Computed values

DFT (r2SCAN) run on Fe3Al2Si4 in Cmcm finished: rigidity modulus = 125 GPa, E-modulus = 308 GPa
DFT (r2SCAN) run on δ-AuSn, (112̄2) face finished: surface energy per unit area = 0.66 J/m2